DFT results

Gd2Pt6H (R3m) by r²SCAN → volume 16.0 Å³/atom